Simulation summary

r2SCAN+rVV10 gives the (112) Pa<sub>3</sub>In surface (space group No. 139) a surface energy per unit area of 1.6 J/m^2.